1. the reaction C6H6* → CHCHCHCHCHCH* on Cu(111): harmonic transition-state theory on rev-vdW-DF2 (remark: this method missed its lab check on barriers) log10 of the forward rate coefficient in s⁻¹ at 200 °C -10.5, log10 of the forward rate coefficient in s⁻¹ at 300 °C -6.7, log10 of the forward rate coefficient in s⁻¹ at 400 °C -4.0, log₁₀ of the backward rate constant k<sub>b</sub> (s⁻¹) at 300 °C 10.9, log10 γ at 300 °C, γ = reaction probability per gas-surface collision -17.1
2. adlayer of iPr-dad on Al/Co-terminated CoAl(110), 1.6 nm² cell, iPr-dad: 1,4-diisopropyl-1,4-diazabutadiene: rev-vdW-DF2 (remark: not checked against measurements; a forced packing, past saturation) integral adsorption energy per adsorbate at 2.5 nm⁻² (negative if bound) -1.80 eV
3. amorphous Al2O3 with 7.2 OH per nm², reaction Mo(CO)6 → Mo(CO)5* + CO at a full inhibitor layer of acetylacetone (enol) (bound by Hacac + OH* → C5H7O2* + H2O; 3.6 per nm²), less one molecule per cell,, 1.11 nm² cell, gas at 10 Pa: transition-state theory on optB88-vdW//r2SCAN+rVV10 (remark: not checked against measurements; one patch of a glass that a learned potential made; the slab has a lower form; with estimated vibrations) log10 of the first-order rate constant for reaction of the adsorbed species, in s⁻¹, at 250 °C -2.6
4. α-quartz SiO<sub>2</sub>, fluorine–carbon defect pair (F<sub>i</sub>–C<sub>O</sub>), q = 0, S = 1/2, approximately C1 symmetry: HSE06 sum of C atomic spin populations 0.77 electrons, sum of F atomic spin populations 0.10 electrons, sum of O atomic spin populations 0.09 electrons, sum of Si atomic spin populations 0.04 electrons
5. the reaction CH3CN* + O* → CH2CN* + OH* on Mo(110): optB88-vdW//rev-vdW-DF2 (remark: the same calculation in rev-vdW-DF2 missed its lab check) energy barrier measured from the isolated adsorbed reactants 1.96 eV
6. GaN, titanium dopant on a gallium site (Ti<sub>Ga</sub>): DD-RSH-CAM (remark: a further charge may be stable; this method missed its lab check) q<sub>max</sub> (stable charge states) 1 e, lowest stable defect charge state 0.00 e
7. GaAs, antimony dopant on an arsenic site (Sb<sub>As</sub>), atoms exchanged with reservoirs of the pure elements: rev-vdW-DF2 with HSE06 band edges (remark: not checked against measurements) defect formation energy E^f for a mid-gap Fermi level 0.77 eV, equilibrium charge state for a mid-gap Fermi level 0.00 e
8. the gas-phase dissociative electron attachment e⁻ + GaMe(OMe)2 → GaMe(OMe) + OCH3⁻: ωB97M-V//ωB97X-D3(BJ) (remark: not checked against measurements) thermodynamic threshold energy at 0 K 2.34 eV
9. pre-reactive complex for gas-phase ligand exchange between WCl<sub>5</sub> and SiH(CH<sub>3</sub>)<sub>3</sub> to form WHCl<sub>4</sub> and SiCl(CH<sub>3</sub>)<sub>3</sub>, multiplicity = 2: ωB97X-D3(BJ) Si-Cl bond distance (bond that forms during the reaction) 3.51 Å, Mayer bond index of the Si-Cl bond that the reaction creates 0.02
10. O vacancy near the amorphous Al<sub>2</sub>O<sub>3</sub>/β-Ga<sub>2</sub>O<sub>3</sub>(-201) interface, 1.1 Å into the β-Ga2O3 from interface 1, total charge +1, reaction: H in the O vacancy → the vacancy + H on a nearby anion: HSE06 (remark: one path at one site in one model; the products have a lower arrangement; not checked against measurements) E<sub>TS</sub> − E<sub>FS</sub> 0.40 eV, reaction energy, ΔE 1.13 eV
11. single Sc atom on freestanding 1H-WSe<sub>2</sub> monolayer with an Se divacancy formed by removing the top and bottom Se atoms of one column: HSE06+rVV10 on r2SCAN+rVV10 geometries (remark: the same calculation in r2SCAN+rVV10 missed its lab check) maximum binding energy over all sites, relative to the free atom (positive = bound) 4.15 eV, transition-state energy for penetration relative to the free atom -1.72 eV, energy relative to an adatom on the pristine sheet at its deepest site -2.96 eV, energy relative to an adatom on the pristine sheet at the transition state for passing through -0.54 eV
12. orthorhombic IrSi (Pnma, no. 62), vacant iridium site (Vac<sub>Ir</sub>): r2SCAN (remark: this method missed its lab check on diffusion in compounds; the perfect crystal would probably distort at 0 K; the crystal distorts easily, so it may depend on the cell; may not be converged with the cell's size) E<sub>f</sub>,eff (300 °C, stoichiometric composition) 1.90 eV
13. amorphous 1:3:2 indium-gallium-zinc oxide, Ga atom (with a share of the trapped electrons; neighbours O at 1.89, 1.90 and 1.96 Å; nearest metal Ga at 2.49 Å; 2.37 Å from the defect) at interstitial H (charge -1; as a hydroxyl; nearest metals Zn at 2.3 Å, Ga at 2.4 Å, Ga at 2.4 Å, In at 2.8 Å and In at 3.2 Å): r2SCAN (remark: not checked against measurements; a learned potential made the glass; metals trap two of the electrons, and in HSE06 such forms are almost never as stable as charge +1; includes a lasting rearrangement of the glass; without the cell's charged background, about 0.2 eV higher per unit of positive charge; with the core hole its sign may differ) Ga 1s binding energy shift in the initial-state approximation, relative to the Ga mean in the pristine film 0.51 eV, initial-state Ga 1s core-level binding energy shift relative to the same atom in the defect-free structure 0.45 eV
14. the gas-phase dissociative ionization e⁻ + In(EtCp)Me → InMe + EtCp⁺ + 2 e⁻: ωB97M-V//ωB97X-D3(BJ) (remark: not checked against measurements; a ground state's spin is unsure) thermodynamic threshold energy at 0 K 9.01 eV
15. Ga<sub>2</sub>O<sub>3</sub> with an amorphous structure, Ga atom (neighbours O at 1.85, 1.88, 1.90 and 1.97 Å; nearest metal Ga at 2.71 Å; 1.87 Å from the defect) at an O vacancy (charge +1; the missing O was bonded to 3 Ga; nearest metals Ga at 1.8 Å, Ga at 1.9 Å, Ga at 2.6 Å, Ga at 3.1 Å and Ga at 3.5 Å): HSE06 on r2SCAN geometries (remark: a learned potential made the glass; this form is never the stable one in HSE06) atomic s spin population ρ<sub>s</sub> in the PAW sphere 0.017 electrons, p-electron spin moment of the atom within its PAW sphere 0.024 electrons, n<sub>d</sub>↑ − n<sub>d</sub>↓ in the atom's PAW sphere 0.010 electrons
16. anatase TiO2 with 2 Dy for Ti and 1 O vacancy in 8 formula units, lowest arrangement found, stress-free, space group P1, the ideal anatase cell's axes a ≤ b: PBEsol (remark: the same calculation in PBEsol on the r2SCAN+rVV10 structure missed its lab check; the anatase cell is probably only metastable; the anatase cell is partly reconstructed) electronic dielectric constant along a 5.20, ε<sub>∞</sub> along b 5.02, high-frequency dielectric constant along c 5.20